Calculated properties

Compound & System & Functional & Remark & Result \\
\hline
amorphous In-Ga-Zn oxide (In:Ga:Zn = 1:3:2) & O atom (neighbours Zn at 1.93 Å (which has 5 O), In at 2.10 Å (6 O), In at 2.12 Å (6 O)), defect-free, quenched sample 3, 1 eV broadening, energy scale calibrated to ZnO's measured peak & r²SCAN with half a core hole & not checked against measurements; a learned potential made the glass & cross section at the 1st of 4 maxima in the O K-edge NEXAFS spectrum 0.84 Mb; absolute height of the 2nd of 4 peaks in the oxygen K-edge absorption spectrum 1.14 Mb; oxygen K-edge X-ray absorption cross section at peak 3 of 4 0.85 Mb; absolute height of the 4th of 4 oxygen K-edge XAS peaks 0.54 Mb \\
hydroxylated (101) face of α-cristobalite SiO$_2$ with 4.9 OH nm⁻² present as single silanols & band of the Si-O stretch of OH bonded to Si (mixed with the bend of OH bonded to Si; motion of the slab's own bonds; 5 modes per cell) at the reacting site before the step O-H* + Hf(OMe)4 → O-Hf(OMe)3* + MeOH, 1.6 nm² per periodic cell & DFT-PBEsol & not checked against measurements; rough, from few k-points & absolute IR intensity A per cell (E ∥ surface, both directions summed) 710 km/mol \\
amorphous HfO2 with 6.7 OH per nm² & Al atom (bonded to 3 Cl, and to O of the surface) of intact adsorbed AlCl3, coverage 0.84 per nm² & r²SCAN ΔSCF on r²SCAN+rVV10 geometries & not checked against measurements; one small patch, and a learned potential made the glass; a bond of the surface opens & Al 2p3/2 XPS peak shift in binding energy, referenced to Al with 3 bonded Cl neighbours in AlCl$_3$ vapour -3.12 eV; Al 2p3/2 XPS shift due to initial-state effects, relative to Al with 3 bonded Cl neighbors in AlCl$_3$ vapor -1.88 eV; final-state term of ΔBE(Al 2p3/2) vs. gas-phase AlCl$_3$ (reference Al bonded to 3 Cl) -1.24 eV \\
amorphous HfO2 on amorphous InGa3Zn2O8 & O atom (bonded to 3 Hf at 2.05 to 2.12 Å; 5.5 Å into the amorphous HfO2 from the interface) in a stack & DFT-HSE06 & one small model of the interface & ground-state IAO charge of O -0.77 e \\
pristine AlN(10-10) & Hf atom (in C6H18HfN3; bonded to 3 N, and to 2 N of the surface) of the adsorbed product of the step Hf(NMe2)4 → Hf(NMe2)3* + NMe2*, θ = 1.08 nm⁻² & r²SCAN on r²SCAN+rVV10 geometries & the product may have lower forms & ground-state partial charge on Hf from Bader analysis 2.35 e; q$_{Bader}$(Hf) with the core hole (hole charge included) 2.28 e; adsorbate Bader electron gain in the core-hole state (overstates charge transfer) 0.46 \\
hydroxylated wurtzite ZnO(0001), with 5.6 bridging OH per nm² & surface O atom (bonded to 2 H and Zn; donating an H bond to Cl, donating an H bond to O; 0.7 Å above the adsorbate-free surface's top heavy atom) beside reacted SiCl4 (split into Cl3Si (on O) and Cl (on Zn)), coverage 0.92 per nm² & r²SCAN+rVV10 & the slab has an unscreened polarization field; other products may be lower & O-H bond length (min) 0.98 Å; maximum O–H bond length 0.99 Å; bonded O–Zn distance 2.07 Å; H···Cl distance of the donated hydrogen bond 2.32 Å; H···O distance of the donated hydrogen bond 1.70 Å \\
bare Mo(110) & reaction [CH2O]* + HfCl4 → Cl* + [CH2O]HfCl3* at a full inhibitor layer of trimethoxy(propyl)silane (bound by Si(nPr)(OMe)3 → SiC5H13O2* + CH2O* + ½ H2; 2.0 per nm²), 1.54 nm² cell, gas at 10 Pa & transition-state theory on r²SCAN+rVV10 & not checked against measurements; the product can fall back, so it assumes a further step that takes 1 s; with estimated vibrations & common logarithm of the net per-site reaction rate in s⁻¹ at 150 °C, competition from other reactions ignored -5.2; common logarithm of the net per-site reaction rate in s⁻¹ at 250 °C, competition from other reactions ignored -5.7; common logarithm of the net per-site reaction rate in s⁻¹ at 350 °C, competition from other reactions ignored -6.9 \\
I adatom on Cu(111) & - & r²SCAN+rVV10//rev-vdW-DF2 & the same calculation in rev-vdW-DF2 missed its lab check & adsorption energy, with more negative values meaning stronger binding -3.12 eV; energy of formation from HI(g) and H$_2$(g) -2.03 eV \\
In-Zn-O in the amorphous phase (In:Zn at. ratio 1:1) & O atom (bonded to 3 In and 1 Zn; 3.86 Å from the defect) at interstitial H (charge +1; as a hydroxyl; nearest metals Zn at 2.5 Å, In at 2.6 Å, In at 2.6 Å, Zn at 2.6 Å and Zn at 2.9 Å) & LAK on r²SCAN geometries & such values missed their lab check; a learned potential made the glass; includes a lasting rearrangement of the glass & C_Q (e²qQ/h) of ¹⁷O 1.92 MHz \\
the gas-phase reaction SiCl3(CH2CH2CH3) + cyclo[CH2SiH2CH2SiH2] → SiCl2(CH2CH2CH3)(CH2SiH2CH2SiH2Cl) & second reactant: a molecular model of a carbosilane ring of two Si; surface modeled: a low-k organosilicate & PW6B95-D3(BJ)//ωB97X-D3(BJ) & not checked against measurements & activation enthalpy ΔH‡ at 298 K for the singlet pathway from isolated reactants 158.5 kJ mol⁻¹ \\
reactant complex of the gas-phase protolysis WH2Cp2 + HCl → WH2CpCl + CpH & spin singlet & ωB97M-V//ωB97X-D3(BJ) & not checked against measurements & enthalpy relative to the separated reactants at 298 K -33.5 kJ mol⁻¹ \\
(0001)-oriented β-Si$_3$N$_4$ with 6.0 NH$_2$ and 6.0 NH surface species per nm² & band of the twist of NH2 bonded to two Si (mixed with the Mo-N stretch of N bonded to Mo and Si; Si-N stretch of N bonded to Mo and Si; the lower in wavenumber of 2 such; one mode per cell) at the reacting site after the step N-H* + MoF6 → N-MoF5* + HF, 1.5 nm² per periodic cell & r²SCAN+rVV10 & not checked against measurements; the product may have lower forms & infrared intensity per cell for polarization perpendicular to the surface 190 km/mol \\
vacant O site near the boundary between non-crystalline HfO$_2$ and non-crystalline InGaZnO$_4$ & 0.7 Å into the amorphous HfO2 from interface 2, total charge +2, reaction: H in the O vacancy + H on a nearby anion → the vacancy + H2 & HISS & one path at one site in one model; not checked against measurements & reverse energy barrier 0.38 eV \\
amorphous In2O3 & In atom (bonded to 6 O at 2.11 to 2.37 Å) (the higher in coupling of 2 such), defect-free, quenched sample 3 & DFT-r2SCAN & such values missed their lab check, which had only other elements; a learned potential made the glass & ¹¹⁵In NQCC (C_Q) 120 MHz; quadrupolar asymmetry parameter η$_Q$ 0.56 \\
W (110), bare & methoxytrimethylsilane adsorbed, in-plane cell area 1.13 nm² & transition-state theory on optB88-vdW//r²SCAN+rVV10 & not checked against measurements & Arrhenius activation energy for molecular desorption (250 °C) 0.82 eV; log10 k$_{des}$ (k$_{des}$ in s⁻¹) for desorption of the intact molecule at 150 °C 8.4; log10 k$_{des}$ (k$_{des}$ in s⁻¹) for desorption of the intact molecule at 250 °C 10.3; log10 k$_{des}$ (k$_{des}$ in s⁻¹) for desorption of the intact molecule at 350 °C 11.6; log10 k$_{des}$ (k$_{des}$ in s⁻¹) for desorption of the intact molecule at 450 °C 12.5 \\
underdense amorphous InGaZnO$_4$ of density 5.24 g/cm³ & Zn atom (bonded to 4 O at 1.94 to 2.07 Å), undefected host, quenched structure no. 4 & LAK on r²SCAN geometries & such values missed their lab check; a learned potential made the glass & nuclear quadrupole coupling constant C_Q of ⁶⁷Zn 20.8 MHz \\